Calculated properties

GaAl3P4 (space group P-43m), vanadium (V, which isn't a vacancy) on Al's site, an ordered alloy by DD-RSH-CAM (remark: this method missed its lab check on levels) -> zero-phonon line energy E_ZPL for capture of a hole by the defect with charge -1 1.93 eV, reorganisation energy λ for hole capture by a centre of charge -1 0.23 eV, mean phonon energy ħω for hole capture at q = -1 39 meV, lower limit of the Huang-Rhys parameter for hole capture at q = -1 5.9, ΔEb (classical, nonradiative hole capture, q = -1) 3.14 eV, PL peak position for radiative hole capture by the -1 charge state 1.70 eV